First-principles data

Task: estimate the DFT-PBEsol result for InAlGa2S6 (space group No. 8) (uniaxial strain ∥ [010]: -1.5%) (remark: doubtful).
Answer: mean electron effective mass 0.18 m_e

Q: What does DFT-PBEsol give for alpha-cesium lead tribromide (strained +0.75% in shear between [001] and [110])?
A: The mean electron effective mass is 0.19 m_e.

Q: What does DFT-PBEsol give for ordered Cd0.5Mg0.5Te (space group No. 156) ((0001) in-plane biaxial strain of +1.6%)?
A: The mean electron effective mass is 0.11 m_e.

Task: estimate the DFT-PBEsol result for Ca2ZnO2Cl2 (space group I4/mmm).
Answer: mean electron effective mass 0.77 m_e

Task: estimate the DFT (LDA) result for CdAlTlTe4 (space group No. 82) (remark: doubtful).
Answer: mean electron effective mass 0.18 m_e

Task: estimate the GLLB-SC result for NaAgCl2 (space group No. 164) (-2.25% biaxial (0001) strain at constant perpendicular cell length).
Answer: mean electron effective mass 0.46 m_e

Q: What does RPBE give for cubic potassium niobium oxide (remark: doubtful)?
A: The mean electron effective mass is 0.40 m_e.

Q: What does DFT-PBE give for GaAlN2 (space group R3m)?
A: The mean electron effective mass is 0.22 m_e.

Task: estimate the DFT (r2SCAN) result for Pb5S2Se2Te (space group No. 119).
Answer: mean electron effective mass 0.58 m_e

Task: estimate the DFT (LDA) result for WMoSe2Te2 (space group No. 156) (uniaxial strain ∥ [11-20]: +0.75%) (remark: doubtful).
Answer: mean electron effective mass 0.57 m_e

Task: estimate the DFT (r2SCAN) result for zinc(II) oxide (ZnO) (space group No. 136) (+3% biaxial (001) strain at constant perpendicular cell length).
Answer: mean electron effective mass 0.19 m_e
When unstrained ZnO (phase not stated) is measured, the electron mass is 0.27 m_e (4 K).

Task: estimate the DFT (r2SCAN) result for ordered Sc0.5In0.5N (space group No. 129).
Answer: mean electron effective mass 0.35 m_e

Q: What does DFT-PBEsol give for Ge3SiO8 (space group C2) (-1% biaxial strain in the (001) plane)?
A: The mean electron effective mass is 0.50 m_e.

Task: estimate the DFT (r2SCAN) result for YTaS4 (space group C2/c).
Answer: mean electron effective mass 0.50 m_e

Q: What does PBEsol+D3 give for LiH2OI (space group No. 63)?
A: The mean electron effective mass is 0.32 m_e.

Task: estimate the DFT-PBE result for Y2ZnO4 (space group No. 160).
Answer: mean electron effective mass 0.39 m_e

Task: estimate the DFT (r2SCAN) result for Pb2HfSnO6 (space group No. 25).
Answer: mean electron effective mass 0.34 m_e

Task: estimate the SCAN result for ordered Hf0.25Ti0.75O2 (space group No. 6) ((001) in-plane biaxial strain of -1%).
Answer: mean electron effective mass 1.96 m_e

Q: What does PBE+D3(BJ) give for CuBiBr2I2 (space group No. 10) (at 1.5 GPa) (remark: doubtful)?
A: The mean electron effective mass is 0.45 m_e.

Task: estimate the PBEsol+U result for MgCdZn2S4 (space group No. 156).
Answer: mean electron effective mass 0.19 m_e

Task: estimate the DFT (LDA) result for Zn3S2Se (space group P31m).
Answer: mean electron effective mass 0.14 m_e

Task: estimate the DFT-PBE result for GaAl2N3 (space group No. 8) ((001) in-plane biaxial strain of +1.2%).
Answer: mean electron effective mass 0.25 m_e

Q: What does DFT-PBEsol give for rutile germanium oxide (space group No. 136)?
A: The mean electron effective mass is 0.23 m_e.

Q: What does r²SCAN+D4 give for Li5BiO (space group No. 216) (at 8 GPa)?
A: The mean electron effective mass is 0.15 m_e.